Calculated properties

Within PBEsol, FeCo6Pt in P4/mmm (+1.5% biaxial strain in the (110) plane) is found to have an out-of-plane strain normal to (110) of -1.023 %.
4H-Ag in P63/mmc (started as P63/mmc) was studied in revPBE, where its N(E) within ~0.2 eV of EF equals 0.284 states/eV per atom and its total energy with respect to the face-centered cubic phase equals 3.09 meV per atom.
When SnO2 (rutile, P42/mnm) is measured, the band gap is 3.7 eV (0 K). tin dioxide (SnO2) in Fd-3m, #227 was studied in r2SCANh, where its theoretical energy band gap equals 3.4 eV.
ZrTi3O8 in Cm, #8 (biaxial ε∥ = +0.8%, (100) plane) was studied in r2SCAN+D3(BJ)-ATM, where its ΔE vs. the undeformed cell equals 1.317 meV per atom and its average in-plane stress (σxx + σyy)/2 (tensile > 0) equals 2.084 GPa.